monoclinic Pt₈GeSi₇ in Pm / PBE / average nearest-neighbor distance at the 10-coordinate Pt site 2.709 angstrom